First-principles data

When an isolated slab with 8 metal-atom layers built from bulk ferroelectric Pca21 HfO<sub>2</sub> in the (011) orientation (polar direction c, 37 Å² surface cell with 1 H⁺ attached to the negative face and 1 OH⁻ to the positive face) is calculated with HSE06 on r2SCAN+rVV10 geometries (remark: this method missed its lab check; sensitive to the arrangement of H; the k-mesh can miss a band edge), the bulk-based ionization potential (IP) of the positive polar face is 8.33 eV and the ionisation energy I from bulk E<sub>v</sub> at the surface with negative bound charge is 6.84 eV.